DFT results

We ran HSE06 hybrid DFT on ordered AlP0.5As0.5 (F-43m) (remark: doubtful: it includes the strain energy of another functional's geometry) and found that its ΔE relative to the P-4m2 configuration is 1.524 meV/atom.
When ordered Zr0.75Hf0.25O2 (C2/c) is calculated with r2SCAN meta-GGA (remark: doubtful: it includes the strain energy of another functional's geometry), the ΔE relative to the P-4m2 configuration is -0.437 meV/atom.
When Cs2Sn2Cl3Br3 (P4mm) is calculated with PW91 (remark: doubtful: it includes the strain energy of another functional's geometry), the ΔE relative to the P-4m2 configuration is -1.367 meV/atom.
When Ca6As2Cl3Br3 (P4mm) is calculated with GGA-PBEsol, the ΔE relative to the P-4m2 configuration is 0.108 meV/atom and the orientationally averaged effective hole mass (harmonic average) is 0.364 m_0.
When ordered In0.5Al0.5P (Ima2) is calculated with GGA-PBE, the ΔE relative to the P-4m2 configuration is 7.379 meV/atom.
We ran PET-MAD-S 1.6 (machine-learned potential) on rubidium yttrium cadmium nitride (RbYCdN2) (P222) and found that its ΔE relative to the P-4m2 configuration is 105.0 meV/atom.
We ran DFT-LDA on CuPt-ordered In0.5Ga0.5Sb and found that its ΔE relative to the P-4m2 configuration is 6.478 meV/atom.